First-principles data

* CaGe2Br6 [C2/m]: r²SCAN+rVV10 ΔE<sub>hull</sub> 12 meV atom⁻¹, atomisation energy per atom 3.27 eV/atom, ρ 4.07 g/cm³
* PtZn8Ga2 [C2/m]: DFT (r2SCAN) plasma energy ħω_p 5.99 eV, rms band velocity at the Fermi level 9.44 ×10⁵ m/s, ρ<sub>0</sub> × λ 13.8 ×10⁻¹⁶ Ω m², smallest intraband plasma frequency 4.70 eV, ħω_p (max) 7.62 eV, ρλ product along the best axis 9.08 ×10⁻¹⁶ Ω m²
* CdIrCl<sub>6</sub> [C2]: r²SCAN+rVV10 log-log slope of magnetic moment versus volume 0.06, inverse volume compressibility 19.1 GPa
* KNiInF<sub>6</sub> [P-31c]: hybrid DFT (HSE06) theoretical minimum vertical gap between the valence and conduction bands 5.77 eV
* Sr2Co3O8 [P-1]: r²SCAN+U total magnetic moment per atom 0.08 Bohr magnetons per atom
* Mg<sub>6</sub>RuZn<sub>12</sub> [R-3]: DFT (r2SCAN) formation enthalpy -0.09 eV/atom
* V<sub>2</sub>RhIr<sub>5</sub> [Amm2]: DFT (r2SCAN) main component V<sub>zz</sub> of the EFG tensor at Rh -2.98 ×10²¹ V/m², rhodium electric field gradient (EFG) asymmetry parameter 0.45
* Hf<sub>3</sub>Rh<sub>2</sub>Ga<sub>3</sub> [P-62m]: DFT (r2SCAN) number of 5d electrons per hafnium atom in filled states 2.9, centroid of the occupied Hf 5d PDOS (E<sub>F</sub> = 0) -2.77 eV, number of 4d electrons per rhodium atom in filled states 8.3, centroid of the occupied Rh 4d PDOS (E<sub>F</sub> = 0) -3.28 eV, number of 4s electrons per gallium atom in filled states 1.1, centroid of the occupied Ga 4s PDOS (E<sub>F</sub> = 0) -6.62 eV
* ScPt2Al [Fm-3m]: DFT (r2SCAN) modulus of elasticity in shear 14.2 GPa, Young modulus 41.3 GPa, Poisson's ratio ν 0.46, ρ 12 g/cm³, inverse volume compressibility 169 GPa, universal elastic anisotropy index 22
* BaCa<sub>4</sub>Pd<sub>5</sub> [P4/mmm]: DFT (r2SCAN) average QTAIM atomic volume of Ba 25.7 Å3, average QTAIM atomic volume of Ca 13.6 Å3, average QTAIM atomic volume of Pd 29.7 Å3
* TiSiAs [P4/nmm]: DFT (r2SCAN) plasma energy ħω_p 4.55 eV, rms band velocity at the Fermi level 5.92 ×10⁵ m/s, ρ<sub>0</sub> × λ 14.8 ×10⁻¹⁶ Ω m², smallest intraband plasma frequency 2.44 eV, ħω_p (max) 5.30 eV, ρλ product along the best axis 11.1 ×10⁻¹⁶ Ω m²
* SrAgP [P6<sub>3</sub>/mmc]: DFT (r2SCAN) main component V<sub>zz</sub> of the EFG tensor at P -3.54 ×10²¹ V/m², phosphorus electric field gradient (EFG) asymmetry parameter 0.00
* CuNiFe4O8 [C2/m]: r²SCAN+U number of 3d electrons per copper atom in filled states 9.2, DOS-weighted average of E − E<sub>VBM</sub> over occupied Cu 3d states -3.61 eV, number of 3d electrons per nickel atom in filled states 8.2, DOS-weighted average of E − E<sub>VBM</sub> over occupied Ni 3d states -2.90 eV, number of 3d electrons per iron atom in filled states 5.7, DOS-weighted average of E − E<sub>VBM</sub> over occupied Fe 3d states -6.04 eV
* Rb<sub>2</sub>KTiBr<sub>6</sub> [Pmmn]: r²SCAN+U+rVV10 number of 4p electrons per bromine atom in filled states 5.6, DOS-weighted average of E − E<sub>VBM</sub> over occupied Br 4p states -2.34 eV
* Tl<sub>3</sub>AsSe<sub>3</sub> [R3m]: hybrid DFT (HSE06) theoretical minimum vertical gap between the valence and conduction bands 1.02 eV, theoretical E<sub>g</sub> (with SOC) 0.92 eV, theoretical min. direct gap (incl. SOC) 0.92 eV; vs experiment: band gap 1.3 eV
* Sc<sub>6</sub>PtAg<sub>5</sub> [Immm]: DFT (r2SCAN) ε<sub>1</sub> at 633 nm -3.4, imaginary permittivity ε″ at 633 nm 6.6